Relaxed structures from a DFT study of ClF3 adsorbed on amorphous HfO2 with 6.7 F per nm²

They can include metastable forms and reference structures, such as a clean host or a free molecule. Learned potentials proposed many of the starting structures, and made any amorphous part.

A slab (ClF11H6Hf28O55), relaxed in r2SCAN+rVV10 with the first 49 atoms held:
101
Lattice="11.0452 0 0 -0.3012 10.8186 0 0 0 34" pbc="T T F"
H 3.936 6.808 5
O 4.146 7.473 5.655
H 0.503 1.544 6.021
H 2.618 3.776 6.006
O 1.034 0.885 6.479
O 1.971 3.436 6.627
H 6.892 8.544 6.691
O 1.544 9.102 6.869
O 9.528 8.735 7.066
Hf 3.057 7.979 7.209
H 4.377 10.627 7.22
O 2.018 6.307 7.3
O 4.565 9.685 7.311
O 6.901 8.257 7.61
Hf -0.088 9.996 7.559
O 10.165 4.413 7.75
Hf 2.333 1.742 7.914
O 4.261 1.958 7.916
Hf 1.026 4.792 7.981
H 6.879 6.044 7.958
O 9.872 0.572 8.287
O 6.962 5.309 8.578
O 7.571 2.533 8.751
Hf 8.725 8.243 8.782
O 1.72 0.124 8.932
Hf 5.617 9.168 9.042
O 1.548 3.061 9.13
Hf 8.717 4.309 9.109
O 3.958 7.954 9.117
Hf 5.618 2.347 9.356
O 9.403 6.454 9.389
O 10.53 9.066 9.431
O 5.564 0.263 9.567
Hf 8.797 1.012 9.78
O 7.66 9.826 9.836
O 0.983 5.385 9.872
O 5.046 4.194 9.951
O 6.887 7.56 9.973
O 9.74 2.813 10.215
Hf 6.206 5.764 10.69
O 1.466 8.172 10.661
Hf 0.733 10.249 10.7
Hf -0.152 6.857 10.828
Hf 0.517 3.438 10.92
O 7.726 4.499 10.956
O 4.279 2.079 11.061
O 6.846 1.814 11.203
Hf 3.387 7.977 11.179
O 5.192 9.052 11.168
O 9.973 0.179 11.24
O 0.996 1.492 11.345
O 4.17 6.145 11.361
Hf 5.201 0.331 11.641
O 10.304 5.047 11.612
O 2.763 10.2 11.59
Hf 4.04 3.957 11.818
O 9.402 8.1 11.846
Hf 7.42 8.687 11.754
O 2.054 4.098 12.192
O 6.846 6.828 12.388
O 6.731 10.456 12.515
Hf 7.393 3.196 12.599
O 5.774 4.411 12.658
O 0.407 9.851 12.777
Hf 10.726 1.056 12.971
O 0.441 6.846 12.973
O -0.035 3.122 13.224
O 2.981 8.091 13.231
O 8.792 1.801 13.296
O 4.474 0.123 13.536
O 3.805 2.714 13.539
Hf 10.315 5.11 13.593
O 8.32 4.694 13.745
Hf 2.269 10.126 13.706
O 7.85 8.633 13.933
Hf 10.069 8.626 13.92
O 1.532 1.162 14.024
O 6.412 1.932 13.972
Hf 1.92 3.249 14.114
Hf 7.77 0.275 14.181
Hf 7.487 6.565 14.235
O 3.374 5.157 14.346
Hf 1.998 6.742 14.349
O 9.465 10.575 14.279
O 9.468 6.739 14.552
O 0.884 4.974 14.835
F 5.481 7.101 14.818
Hf 4.651 1.6 14.926
O 1.091 8.601 14.968
F 3.358 0.027 15.613
F 6.373 0.215 15.716
F 5.229 3.48 15.818
Hf 4.671 5.46 15.811
F 2.88 2.636 15.864
F 6.788 5.496 15.901
F 9.748 8.771 16.034
F 3.155 6.962 16.067
Cl 0.544 8.971 16.906
F 2.095 9.084 17.47
F 4.289 5.269 17.65
F -0.112 9.271 18.447

A slab (ClF11H6Hf28O55), relaxed in r2SCAN+rVV10 with the first 49 atoms held:
101
Lattice="11.0452 0 0 -0.3012 10.8186 0 0 0 34" pbc="T T F"
H 3.936 6.808 5
O 4.146 7.473 5.655
H 0.503 1.544 6.021
H 2.618 3.776 6.006
O 1.034 0.885 6.479
O 1.971 3.436 6.627
H 6.892 8.544 6.691
O 1.544 9.102 6.869
O 9.528 8.735 7.066
Hf 3.057 7.979 7.209
H 4.377 10.627 7.22
O 2.018 6.307 7.3
O 4.565 9.685 7.311
O 6.901 8.257 7.61
Hf -0.088 9.996 7.559
O 10.165 4.413 7.75
Hf 2.333 1.742 7.914
O 4.261 1.958 7.916
Hf 1.026 4.792 7.981
H 6.879 6.044 7.958
O 9.872 0.572 8.287
O 6.962 5.309 8.578
O 7.571 2.533 8.751
Hf 8.725 8.243 8.782
O 1.72 0.124 8.932
Hf 5.617 9.168 9.042
O 1.548 3.061 9.13
Hf 8.717 4.309 9.109
O 3.958 7.954 9.117
Hf 5.618 2.347 9.356
O 9.403 6.454 9.389
O 10.53 9.066 9.431
O 5.564 0.263 9.567
Hf 8.797 1.012 9.78
O 7.66 9.826 9.836
O 0.983 5.385 9.872
O 5.046 4.194 9.951
O 6.887 7.56 9.973
O 9.74 2.813 10.215
Hf 6.206 5.764 10.69
O 1.466 8.172 10.661
Hf 0.733 10.249 10.7
Hf -0.152 6.857 10.828
Hf 0.517 3.438 10.92
O 7.726 4.499 10.956
O 4.279 2.079 11.061
O 6.846 1.814 11.203
Hf 3.387 7.977 11.179
O 5.192 9.052 11.168
O 9.966 0.186 11.255
O 0.996 1.504 11.341
O 4.19 6.148 11.363
O 10.287 5.048 11.606
O 2.794 10.2 11.581
Hf 5.138 0.302 11.659
Hf 7.384 8.712 11.738
Hf 4.02 3.965 11.798
O 9.408 8.124 11.806
O 2.037 4.135 12.173
O 6.862 6.839 12.393
O 6.68 10.444 12.522
Hf 7.368 3.169 12.623
O 5.765 4.368 12.66
O 0.438 9.901 12.718
O 0.395 6.865 12.927
Hf 10.767 1.079 12.98
O -0.046 3.16 13.234
O 2.966 8.101 13.232
O 8.815 1.787 13.302
O 3.768 2.784 13.523
O 4.452 0.141 13.59
Hf 10.282 5.136 13.587
O 8.294 4.737 13.759
Hf 10.144 8.614 13.752
Hf 2.228 10.115 13.765
O 7.895 8.688 13.908
O 1.547 1.211 14.012
Hf 1.901 3.345 14.115
Hf 7.891 0.211 14.168
O 6.448 1.802 14.189
Hf 7.502 6.623 14.249
O 9.59 10.527 14.315
O 3.291 5.233 14.376
Hf 1.893 6.868 14.402
O 9.488 6.826 14.614
F 5.486 7.189 14.741
O 0.825 5.043 14.84
Hf 4.549 1.665 14.945
O 0.946 8.628 14.86
F 3.262 0.023 15.626
F 5.212 3.661 15.639
Hf 4.627 5.589 15.766
F 2.83 2.723 15.867
F 6.782 5.653 15.943
F 3.158 7.123 16.05
F 7.182 10.807 16.13
F 5.21 1.345 16.941
Cl 7.059 1.723 17.437
F 4.261 5.335 17.608
F 8.647 2 17.821
F 6.532 2.966 18.322

A slab (ClF11H6Hf28O55), relaxed in r2SCAN+rVV10 with the first 49 atoms held:
101
Lattice="11.0452 0 0 -0.3012 10.8186 0 0 0 34" pbc="T T F"
H 3.936 6.808 5
O 4.146 7.473 5.655
H 0.503 1.544 6.021
H 2.618 3.776 6.006
O 1.034 0.885 6.479
O 1.971 3.436 6.627
H 6.892 8.544 6.691
O 1.544 9.102 6.869
O 9.528 8.735 7.066
Hf 3.057 7.979 7.209
H 4.377 10.627 7.22
O 2.018 6.307 7.3
O 4.565 9.685 7.311
O 6.901 8.257 7.61
Hf -0.088 9.996 7.559
O 10.165 4.413 7.75
Hf 2.333 1.742 7.914
O 4.261 1.958 7.916
Hf 1.026 4.792 7.981
H 6.879 6.044 7.958
O 9.872 0.572 8.287
O 6.962 5.309 8.578
O 7.571 2.533 8.751
Hf 8.725 8.243 8.782
O 1.72 0.124 8.932
Hf 5.617 9.168 9.042
O 1.548 3.061 9.13
Hf 8.717 4.309 9.109
O 3.958 7.954 9.117
Hf 5.618 2.347 9.356
O 9.403 6.454 9.389
O 10.53 9.066 9.431
O 5.564 0.263 9.567
Hf 8.797 1.012 9.78
O 7.66 9.826 9.836
O 0.983 5.385 9.872
O 5.046 4.194 9.951
O 6.887 7.56 9.973
O 9.74 2.813 10.215
Hf 6.206 5.764 10.69
O 1.466 8.172 10.661
Hf 0.733 10.249 10.7
Hf -0.152 6.857 10.828
Hf 0.517 3.438 10.92
O 7.726 4.499 10.956
O 4.279 2.079 11.061
O 6.846 1.814 11.203
Hf 3.387 7.977 11.179
O 5.192 9.052 11.168
O 9.958 0.185 11.262
O 0.989 1.5 11.351
O 4.183 6.15 11.361
O 10.292 5.044 11.609
O 2.792 10.204 11.594
Hf 5.139 0.31 11.669
Hf 7.385 8.712 11.734
Hf 4.028 3.968 11.798
O 9.411 8.119 11.798
O 2.043 4.128 12.18
O 6.86 6.843 12.388
O 6.672 10.446 12.525
Hf 7.388 3.168 12.617
O 5.774 4.383 12.644
O 0.426 9.896 12.715
O 0.397 6.861 12.928
Hf 10.751 1.076 12.992
O -0.034 3.155 13.245
O 2.962 8.1 13.227
O 8.822 1.792 13.313
O 3.785 2.8 13.536
O 4.426 0.169 13.624
Hf 10.288 5.131 13.592
Hf 2.215 10.107 13.741
O 8.298 4.746 13.758
Hf 10.135 8.61 13.751
O 7.905 8.681 13.886
O 1.553 1.189 14.03
O 6.452 1.877 14.105
Hf 1.912 3.334 14.125
Hf 7.862 0.18 14.182
Hf 7.505 6.622 14.243
O 9.574 10.518 14.342
O 3.293 5.24 14.4
Hf 1.891 6.866 14.402
O 9.492 6.827 14.618
F 5.485 7.196 14.72
O 0.832 5.039 14.845
Hf 4.649 1.714 14.935
O 0.943 8.627 14.858
F 5.227 3.689 15.665
F 2.929 10.702 15.704
Hf 4.634 5.617 15.776
F 6.616 10.636 15.845
F 2.845 2.695 15.864
F 6.786 5.691 15.954
F 3.173 7.174 16.032
F 5.008 1.357 16.993
F 4.236 5.401 17.615
Cl 3.918 10.496 17.676
F 3.226 9.105 18.22
F 4.832 10.678 18.996

A slab (ClF11H6Hf28O55), relaxed in r2SCAN+rVV10 with the first 49 atoms held:
101
Lattice="11.0452 0 0 -0.3012 10.8186 0 0 0 34" pbc="T T F"
H 3.936 6.808 5
O 4.146 7.473 5.655
H 0.503 1.544 6.021
H 2.618 3.776 6.006
O 1.034 0.885 6.479
O 1.971 3.436 6.627
H 6.892 8.544 6.691
O 1.544 9.102 6.869
O 9.528 8.735 7.066
Hf 3.057 7.979 7.209
H 4.377 10.627 7.22
O 2.018 6.307 7.3
O 4.565 9.685 7.311
O 6.901 8.257 7.61
Hf -0.088 9.996 7.559
O 10.165 4.413 7.75
Hf 2.333 1.742 7.914
O 4.261 1.958 7.916
Hf 1.026 4.792 7.981
H 6.879 6.044 7.958
O 9.872 0.572 8.287
O 6.962 5.309 8.578
O 7.571 2.533 8.751
Hf 8.725 8.243 8.782
O 1.72 0.124 8.932
Hf 5.617 9.168 9.042
O 1.548 3.061 9.13
Hf 8.717 4.309 9.109
O 3.958 7.954 9.117
Hf 5.618 2.347 9.356
O 9.403 6.454 9.389
O 10.53 9.066 9.431
O 5.564 0.263 9.567
Hf 8.797 1.012 9.78
O 7.66 9.826 9.836
O 0.983 5.385 9.872
O 5.046 4.194 9.951
O 6.887 7.56 9.973
O 9.74 2.813 10.215
Hf 6.206 5.764 10.69
O 1.466 8.172 10.661
Hf 0.733 10.249 10.7
Hf -0.152 6.857 10.828
Hf 0.517 3.438 10.92
O 7.726 4.499 10.956
O 4.279 2.079 11.061
O 6.846 1.814 11.203
Hf 3.387 7.977 11.179
O 5.192 9.052 11.168
O 9.842 0.233 11.345
O 0.942 1.473 11.346
O 4.185 6.138 11.365
O 2.745 10.179 11.547
Hf 5.173 0.324 11.649
O 10.31 5.042 11.623
Hf 7.38 8.72 11.745
Hf 4.038 3.958 11.819
O 9.388 8.116 11.826
O 2.06 4.079 12.166
O 6.822 6.855 12.39
O 6.71 10.476 12.52
Hf 7.361 3.172 12.629
O 5.783 4.375 12.681
O 0.391 9.888 12.717
O 0.398 6.862 12.933
Hf 10.726 1.056 13.03
O -0.036 3.138 13.228
O 2.998 8.096 13.225
O 4.381 0.113 13.502
O 3.796 2.704 13.529
Hf 10.306 5.128 13.62
O 8.814 1.851 13.653
O 8.289 4.762 13.661
Hf 2.203 10.086 13.736
Hf 10.127 8.591 13.77
O 7.82 8.666 13.947
O 1.514 1.166 14.024
O 6.391 1.846 13.994
Hf 1.934 3.29 14.107
Hf 7.475 6.583 14.23
Hf 7.734 0.113 14.285
O 3.38 5.149 14.323
O 9.504 10.471 14.327
Hf 1.945 6.848 14.39
O 9.465 6.812 14.62
O 0.942 5.047 14.777
F 5.499 7.103 14.84
O 0.964 8.595 14.848
Hf 4.609 1.545 14.908
F 5.808 10.725 15.547
F 2.996 10.799 15.616
F 9.865 4.103 15.7
F 5.217 3.441 15.797
Hf 4.653 5.431 15.773
F 2.854 2.624 15.854
Cl 9.055 2.559 15.873
F 6.792 5.443 15.856
F 3.179 6.994 16.051
F 8.254 0.958 16.267
F 9.087 2.817 17.506
F 4.212 5.205 17.601

A slab (ClF11H6Hf28O55), relaxed in r2SCAN+rVV10 with the first 49 atoms held:
101
Lattice="11.0452 0 0 -0.3012 10.8186 0 0 0 34" pbc="T T F"
H 3.936 6.808 5
O 4.146 7.473 5.655
H 0.503 1.544 6.021
H 2.618 3.776 6.006
O 1.034 0.885 6.479
O 1.971 3.436 6.627
H 6.892 8.544 6.691
O 1.544 9.102 6.869
O 9.528 8.735 7.066
Hf 3.057 7.979 7.209
H 4.377 10.627 7.22
O 2.018 6.307 7.3
O 4.565 9.685 7.311
O 6.901 8.257 7.61
Hf -0.088 9.996 7.559
O 10.165 4.413 7.75
Hf 2.333 1.742 7.914
O 4.261 1.958 7.916
Hf 1.026 4.792 7.981
H 6.879 6.044 7.958
O 9.872 0.572 8.287
O 6.962 5.309 8.578
O 7.571 2.533 8.751
Hf 8.725 8.243 8.782
O 1.72 0.124 8.932
Hf 5.617 9.168 9.042
O 1.548 3.061 9.13
Hf 8.717 4.309 9.109
O 3.958 7.954 9.117
Hf 5.618 2.347 9.356
O 9.403 6.454 9.389
O 10.53 9.066 9.431
O 5.564 0.263 9.567
Hf 8.797 1.012 9.78
O 7.66 9.826 9.836
O 0.983 5.385 9.872
O 5.046 4.194 9.951
O 6.887 7.56 9.973
O 9.74 2.813 10.215
Hf 6.206 5.764 10.69
O 1.466 8.172 10.661
Hf 0.733 10.249 10.7
Hf -0.152 6.857 10.828
Hf 0.517 3.438 10.92
O 7.726 4.499 10.956
O 4.279 2.079 11.061
O 6.846 1.814 11.203
Hf 3.387 7.977 11.179
O 5.192 9.052 11.168
O 10.147 0.355 11.2
O 4.178 6.142 11.354
O 1.358 1.471 11.531
O 2.767 10.11 11.522
O 10.295 5.048 11.577
Hf 5.265 0.344 11.667
Hf 4.034 3.957 11.818
O 9.402 8.169 11.813
Hf 7.355 8.703 11.792
O 2.047 4.098 12.155
O 6.824 6.837 12.398
Hf 7.374 3.185 12.623
O 6.729 10.451 12.571
O 5.771 4.401 12.652
O 0.406 9.939 12.759
O 1.803 1.36 12.918
O 0.391 6.835 12.908
O -0.078 3.147 13.034
Hf 10.659 1.058 13.144
O 3.017 8.049 13.234
O 8.763 1.742 13.311
O 4.411 0.115 13.485
O 3.807 2.766 13.558
Hf 10.257 5.099 13.595
Hf 2.3 9.943 13.6
O 8.268 4.756 13.667
Hf 10.111 8.573 13.771
O 6.384 1.913 13.979
O 7.84 8.613 13.959
Hf 1.889 3.314 14.131
Hf 7.465 6.585 14.256
O 9.481 10.463 14.307
Hf 7.748 0.286 14.372
O 3.316 5.146 14.367
Hf 1.898 6.793 14.404
O 9.478 6.795 14.585
O 0.868 5.007 14.765
F 5.447 7.088 14.78
O 0.96 8.549 14.815
Hf 4.607 1.592 14.904
F 0.635 1.781 14.956
F 2.954 0.153 15.364
F 5.983 0.035 15.566
F 2.895 2.634 15.838
F 5.225 3.482 15.8
Hf 4.634 5.447 15.794
F 6.762 5.526 15.913
F 9.649 4.538 15.998
F 3.145 7.019 16.042
F 8.271 0.965 16.212
Cl 9.015 2.945 16.205
F 4.18 5.247 17.614
